Relaxed structures from a DFT study of Mg on Ga's site next to S on O's site in Ga2O3 (C2/m); on the O site with 3 Ga at a mean 1.91 Å and the Ga site with 6 O at a mean 2.00 Å

They can include metastable forms, forms that only their symmetry keeps from distorting, and reference structures, such as a clean host or a free molecule. Many lattices were held, and may come from another functional. Learned potentials proposed many of the starting structures, and made any amorphous part.

A supercell with the defect (67 Ga, 1 Mg, 101 O and 1 S atoms, net moment 1 μB), relaxed in HSE06:
170
Lattice="-3.3507 -4.5598 -11.2842 -1.3888 -12.1593 5.641 -10.8679 6.0797 -5.6454" pbc="T T T"
Ga -13.528 -1.511 -15.262
Ga -13.522 1.527 -15.264
O -13.078 -4.55 -13.49
O -13.071 -1.517 -13.49
O -13.053 1.521 -13.498
Ga -10.191 -3.053 -12.942
Ga -10.19 -0.017 -12.949
O -9.193 -4.567 -12.658
O -9.205 -1.537 -12.642
Ga -13.404 -6.074 -12.341
Ga -13.415 -3.031 -12.327
Ga -13.414 0.004 -12.34
O -11.529 -6.074 -11.662
O -5.387 -4.56 -11.649
O -11.529 -3.042 -11.646
O -11.521 -0.005 -11.648
O -13.578 -7.603 -10.934
O -7.439 -6.087 -10.928
O -13.582 -4.557 -10.926
O -7.45 -3.051 -10.91
O -13.578 -1.514 -10.921
Ga -11.735 -10.661 -10.248
Ga -11.715 -7.589 -10.243
Ga -5.54 -6.05 -10.25
Ga -11.686 -4.558 -10.242
Ga -5.545 -3.03 -10.231
Ga -11.695 -1.521 -10.236
Ga -11.681 1.519 -10.248
Ga -8.906 -9.135 -9.99
O -9.802 -7.568 -9.961
O -3.626 -6.066 -9.933
O -9.779 -4.566 -9.924
O -9.788 -1.53 -9.902
O -9.771 1.514 -9.922
Ga -8.761 -6.072 -9.595
Ga -8.797 -3.05 -9.614
Ga -8.815 -0.014 -9.586
O -12.047 -12.176 -9.077
O -12.036 -9.132 -9.103
O -5.805 -7.565 -9.108
O -12.052 -6.072 -9.092
O -5.878 -4.541 -9.085
O -12.04 -3.041 -9.08
O -5.885 -1.52 -9.058
O -12.022 0.002 -9.079
O -12.004 3.047 -9.099
S -7.814 -9.267 -8.071
O -8.284 -6.014 -7.857
O -8.356 -12.232 -7.808
O -8.335 -3.017 -7.845
O -8.339 0.001 -7.828
Ga -5.456 -13.68 -7.297
Ga -11.576 -9.122 -7.326
Ga -5.471 -7.58 -7.289
Ga -11.564 -6.099 -7.32
Ga -5.444 -4.547 -7.307
Ga -11.577 -3.049 -7.307
Ga -5.429 -1.515 -7.285
Ga -11.567 -0.003 -7.305
Ga -11.547 3.041 -7.33
Ga -5.414 -10.636 -7.228
O -10.592 -7.622 -7.081
O -4.449 -12.167 -7.018
O -10.579 -10.651 -7.042
O -4.457 -9.1 -6.999
O -4.454 -6.066 -7.017
O -10.593 -4.565 -7.017
O -4.438 -3.034 -7.015
O -10.596 -1.525 -7.004
O -10.581 1.515 -7.017
O -10.575 4.565 -7.032
Ga -8.678 -13.741 -6.67
Ga -8.665 -4.549 -6.696
Ga -2.529 -3.04 -6.693
Ga -8.678 -1.518 -6.676
Ga -8.671 1.523 -6.678
Ga -8.72 -10.773 -6.54
Mg -8.71 -7.459 -6.508
O -6.779 -13.696 -5.986
O -12.9 -9.127 -6.013
O -12.9 -6.076 -6.006
O -6.767 -4.52 -6.004
O -6.776 -1.506 -6
O -6.78 1.521 -5.994
O -6.74 -10.711 -5.921
O -6.72 -7.572 -5.914
O -8.821 -9.195 -5.269
O -2.697 -4.557 -5.297
O -8.847 -3.001 -5.279
O -2.692 -1.516 -5.282
O -8.837 0.001 -5.271
O -8.841 3.034 -5.278
O -8.846 -12.207 -5.225
O -8.829 -5.955 -5.208
Ga -6.941 -9.11 -4.571
Ga -13.049 -7.594 -4.613
Ga -6.938 -6.073 -4.588
Ga -6.943 -3.028 -4.609
Ga -6.945 -0.002 -4.588
Ga -6.952 3.03 -4.592
Ga -6.915 -12.164 -4.544
O -5.022 -15.192 -4.268
O -11.129 -7.589 -4.294
O -11.185 -4.532 -4.258
O -5.026 -3.024 -4.277
O -5.033 0.004 -4.27
O -11.155 1.521 -4.277
O -5.006 -12.165 -4.242
O -5.026 -9.127 -4.234
O -5.027 -6.069 -4.246
O -11.198 -1.494 -4.247
Ga -4.028 -13.683 -3.97
Ga -4.028 -10.639 -3.959
Ga -10.164 -9.126 -3.984
Ga -4.053 -7.597 -3.983
Ga -10.182 -6.043 -3.964
Ga -4.042 -4.547 -4.018
Ga -10.188 -3.018 -3.989
Ga -4.036 -1.509 -3.996
Ga -10.17 0.007 -3.978
O -7.274 -4.537 -3.45
O -7.279 -10.639 -3.401
O -7.307 -7.593 -3.408
O -7.284 -1.519 -3.433
O -7.295 1.513 -3.431
O -3.535 -4.554 -2.266
O -3.564 -13.68 -2.201
O -3.579 -10.633 -2.186
O -9.732 -9.126 -2.206
O -3.581 -7.6 -2.203
O -9.723 -6.069 -2.196
O -9.72 -3.031 -2.217
O -3.574 -1.512 -2.224
O -3.584 1.489 -2.198
Ga -6.845 -4.55 -1.695
Ga -6.826 -1.528 -1.66
Ga -6.818 -10.633 -1.636
Ga -6.831 -7.587 -1.644
O -5.828 -12.155 -1.358
O -5.837 -6.059 -1.377
O -11.976 -4.555 -1.379
O -5.829 -3.048 -1.38
O -5.839 -9.105 -1.346
Ga -10.062 -7.603 -1.059
Ga -3.908 -6.066 -1.108
Ga -10.064 -4.55 -1.056
Ga -3.898 -3.034 -1.112
Ga -3.916 -12.161 -1.042
Ga -3.936 -9.115 -1.035
Ga -3.935 -0.02 -1.035
O -2.05 -9.107 -0.357
O -8.189 -7.612 -0.369
O -8.164 -4.552 -0.378
O -2.021 -3.032 -0.394
O -2.033 -6.075 -0.344
O -4.068 -4.547 0.22
O -4.094 -10.632 0.376
O -4.102 -7.574 0.388
O -10.233 -6.076 0.353
Ga -2.228 -7.607 1.03
Ga -2.171 -4.511 1
Ga -2.214 -10.635 1.055
O -6.481 -6.133 1.299
O -6.429 -9.124 1.387
Ga -5.436 -10.639 1.672
Ga -5.441 -7.606 1.698
O -2.537 -12.162 2.202
O -2.568 -9.103 2.214
O -2.583 -6.017 2.252
Ga -2.09 -12.157 3.977
